First-principles data

Within r2SCAN, CaGa2AsH2 (space group P1) is found to have a net magnetic moment μ of 0.0 μB per atom. LuTl3 (space group Pm-3m) was studied in r2SCAN, where its net magnetic moment μ equals 0.0 μB per atom. LiSi2N3 (space group Cmc2_1) was studied in r²SCAN+rVV10, where its net magnetic moment μ equals 0.0 μB per atom. Within r2SCAN, Hf3RhN (space group Cmcm) is found to have a net magnetic moment μ of 0.0 μB per atom. Within r2SCAN, Th3Pt5 (space group P-62m) is found to have a net magnetic moment μ of 0.0 μB per atom. Within r2SCAN, BePdF4 (space group I-4) is found to have a net magnetic moment μ of 0.0 μB per atom. RbNaSb2S4 (space group P2/c) was studied in r²SCAN+rVV10, where its net magnetic moment μ equals 0.0 μB per atom. Ag2AlIO6 (space group R3) was studied in r2SCAN, where its net magnetic moment μ equals 0.0 μB per atom. NaBaAs (space group P-62m) was studied in r2SCAN, where its net magnetic moment μ equals 0.0 μB per atom. Within r²SCAN+rVV10, TlPbSnTe3 (space group P3m1) is found to have a net magnetic moment μ of 0.0 μB per atom. Within r2SCAN, Cs2WO4 (space group C2) is found to have a net magnetic moment μ of 0.0 μB per atom. Within r2SCAN, Sc2SnB2 (space group P-6m2) (remark: the magnetic order is undecided) is found to have a net magnetic moment μ of 0.1 μB per atom. Within r²SCAN+rVV10, Sc7Ru6N2 (space group I4/mmm) (remark: the magnetic order is undecided) is found to have a net magnetic moment μ of 0.0 μB per atom. Within r2SCAN, Li3PdH3 (space group P6_3/m) is found to have a net magnetic moment μ of 0.0 μB per atom. ThTe2Cl2 (space group P-1) was studied in r²SCAN+D4, where its net magnetic moment μ equals 0.0 μB per atom. ThCoH6 (space group R-3m) was studied in r2SCAN, where its net magnetic moment μ equals 0.1 μB per atom. CsClF2 (space group P4/mmm) was studied in r²SCAN+rVV10, where its net magnetic moment μ equals 0.0 μB per atom. KCu4As2 (space group R-3m) was studied in r²SCAN+rVV10, where its net magnetic moment μ equals 0.0 μB per atom. NaAlSi3O8 (space group P-4) was studied in r2SCAN, where its net magnetic moment μ equals 0.0 μB per atom. SrMgIn (space group Pnma) was studied in r2SCAN, where its net magnetic moment μ equals 0.0 μB per atom. Within r2SCAN, NiPS (space group Pmn2_1) (remark: the magnetic order is undecided) is found to have a net magnetic moment μ of 0.2 μB per atom. Within LDA, A15 Nb3Ir is found to have a net magnetic moment μ of 0.0 μB per atom. Rb2GeTe2S (space group C2/m) was studied in r²SCAN+rVV10, where its net magnetic moment μ equals 0.0 μB per atom. Within r²SCAN+rVV10, CaLa3Si8 (space group P-4m2) is found to have a net magnetic moment μ of 0.0 μB per atom. Within PBE, tetragonal LiYO2 (space group I41/amd) is found to have a net magnetic moment μ of 0.0 μB per atom. La3CdN (space group Pm-3m) was studied in r²SCAN+rVV10, where its net magnetic moment μ equals 0.0 μB per atom. Within r2SCAN, La3ScAl2H18 (space group P-3) is found to have a net magnetic moment μ of 0.0 μB per atom. Within r²SCAN+rVV10, SO4Br2 (space group Fdd2) is found to have a net magnetic moment μ of 0.0 μB per atom. Sm3NbO7 (space group Ama2) was studied in r2SCAN (remark: 4f moments left out), where its net magnetic moment μ equals 0.0 μB per atom. Within r2SCAN, Ca(OH)F (space group P2_13) is found to have a net magnetic moment μ of 0.0 μB per atom. Within r2SCAN, NbFeB (space group P-62m) is found to have a net magnetic moment μ of 0.1 μB per atom. Within r²SCAN+rVV10, RbSeH (space group P4/nmm) is found to have a net magnetic moment μ of 0.0 μB per atom.